With r2SCAN+rVV10, we obtain for Co2Y2LaB2O3 [I4/mmm] a computed band gap of 0.00 eV.
With GW (G0W0@HSE06), we obtain for BeCd3SeTe3 [P3m1] a computed band gap of 1.82 eV.
Calculations on AlGa3NSb3 [R3m] with hybrid DFT (HSE06) yield a computed band gap of 0.00 eV.
With SCAN, we obtain for Pt7Ta [C2/m] a computed band gap of 0.00 eV.
With DFT-LDA, we obtain for PtSe2O6F2 [P-3] (remark: doubtful: it relaxed to a cell whose proportions differ from the given one's by over 8%) a computed band gap of 0.00 eV.
With r2SCANh, we obtain for ZrLiRbF6 [P312] a computed band gap of 8.93 eV.
Calculations on AmO2 [I41/amd] with AM05+U (remark: doubtful) yield a computed band gap of 0.00 eV.
Calculations on C18H16Cl2N4O2Se2 [P-1] with DFT-LDA yield a computed band gap of 1.90 eV.
Calculations on AlRh2Np2 [P4/mbm] with hybrid DFT (HSE06) yield a computed band gap of 0.00 eV.
With DFT (PBEsol), we obtain for InAu4Sb3 [Cmmm] a computed band gap of 0.00 eV.
With hybrid DFT (HSE06), we obtain for Ba2SrCaSe3S [P1] a computed band gap of 2.84 eV.
Calculations on AuK2Rb2Br2Cl [P2/m] with revPBE0 yield a computed band gap of 4.57 eV.
Calculations on Ga12AuPtSr2 [I4/mmm] (+1% (100) biaxial strain) with hybrid DFT (HSE06) yield a computed band gap of 0.00 eV.
Calculations on Ag3TeO3F3 [R3] (lattice parameters set to Ag3SeO3F3 values) with TASK yield a computed band gap of 0.90 eV.
With hybrid DFT (HSE06), we obtain for Pd4ZrHf2Ge2Si2 [Immm] a computed band gap of 0.00 eV.
With DFT (PBEsol), we obtain for VTaSi2As2 [P4mm] (+2.4% (110) biaxial strain) a computed band gap of 0.00 eV.
With hybrid DFT (HSE06), we obtain for Cu4O3 [I41/amd] (-1.5% uniaxial strain along [100]) (remark: doubtful) a computed band gap of 1.85 eV. In experiments on Cu4O3 (paramelaconite, I41/amd), the optical gap is 1.75 eV (298 K, approximate, sputtered film, direct allowed transition assumed, Tauc plot).
Calculations on AlCs3F6 [Fm-3m] with hybrid DFT (HSE06) yield a computed band gap of 8.45 eV.
With HISS, we obtain for ZrCoGe [Pnma] (-1% uniaxial strain along [010]) a computed band gap of 0.00 eV.
With DFT (r2SCAN), we obtain for Y4AsSb2Se [Cmmm] a computed band gap of 0.00 eV.
Calculations on AgCr2S4 [Fd-3m] (parallel spin alignment) with mBEEF yield a computed band gap of 0.00 eV.
With hybrid DFT (HSE06), we obtain for HfFe4Zr [F-43m] (-2% uniaxial strain along [001]) a computed band gap of 0.00 eV.
Calculations on MgZn6S6Se [R3m] (+2% biaxial strain in the (0001) plane) with EV93 yield a computed band gap of 2.30 eV.
With hybrid DFT (HSE06), we obtain for In4Fe2LuY [Amm2] a computed band gap of 0.00 eV.